- PrRu2Si2 (space group I4/mmm): DFT-PBE calculated density 7.681 g/cm^3, mean nearest-neighbour distance 2.555 Å, lattice parameter a 4.207 Å, unit-cell edge length c 9.750 Å, average distance from the Ru site to its 4 nearest neighbors 2.389 Å
- Hg2Mn2N (space group Cmmm): TPSS density of electronic states g(E) within roughly 0.4 eV on either side of the Fermi level 0.585 states/eV per atom, maximum spin magnetic moment on a single atom 4.009 Bohr magnetons
- Pb3Zr2SnO9 (space group P4mm), at the lattice parameters of Pb3Ti2SnO9: DFT-PBE theoretical smallest valence-to-conduction band gap at the same k-point 2.663 eV
- SrLaGaO4 (space group I4mm), biaxial ε∥ = -1.5%, (100) plane: DFT-PBEsol wavenumber of the lowest-lying optical phonon at the Brillouin zone centre (negative if imaginary) 96.06 1/cm, orientationally averaged electronic relative permittivity εr,∞ 4.482 [lab value: unstrained SrLaGaO4 (tetragonal, I4/mmm): electronic permittivity 4.02 (along c, infrared reflectance)]